Within DD-r2SCAN, substitutional gallium on the hafnium site next to hydrogen at an interstitial site in ordered Hf0.5Zr0.5O2 [Pc, #7] (an ordered alloy, in its lowest form at each charge) (remark: not checked against measurements) is found to have a relaxation volume (charge 0) of 0.8 Å³, a slope of the formation energy with tensile biaxial strain in the (001) plane (charge 0) of 9 meV/% and a slope of the formation energy with tensile strain under uniaxial stress along [100] (charge 0) of -57 meV/%.

Within DD-r2SCAN, substitutional gallium on the silicon site next to lithium at an interstitial site in quartz (SiO2) [P3221, #154] (in its lowest form at each charge) (remark: not checked against measurements) is found to have a relaxation volume (charge +1, Fermi level at the valence band top) of 12.9 Å³ and a relaxation volume (charge +1, Fermi level at the conduction band bottom) of 33.6 Å³.

Within r2SCAN, substitutional aluminum on the germanium site next to an oxygen vacancy in α-quartz GeO2 [P3121, #152] (in its lowest form at each charge) (remark: not checked against measurements) is found to have a relaxation volume (charge 0) of 2.2 Å³.

Within HSEsol, substitutional gallium on the zinc site next to a zinc vacancy in wurtzite ZnO [P63mc, #186] (in its lowest form at each charge) (remark: not checked against measurements) is found to have a relaxation volume (charge +1, Fermi level at the valence band top) of 3.8 Å³, a relaxation volume (charge +1, Fermi level at the conduction band bottom) of 6.1 Å³, a slope of the formation energy with tensile biaxial strain in the (001) plane (charge +1, Fermi level at the valence band top) of -30 meV/%, a slope of the formation energy with tensile strain under uniaxial stress along [100] (charge +1, Fermi level at the valence band top, minimum over orientations) of -17 meV/% and a slope of the formation energy with tensile strain under uniaxial stress along [100] (charge +1, Fermi level at the valence band top, maximum over orientations) of -4 meV/%.